CdZn2Se3 [P3m1], under 1.5 GPa pressure; PET-OMAD-S (machine-learned potential) (remark: without LO-TO splitting); ω_max(Γ): 233 cm⁻¹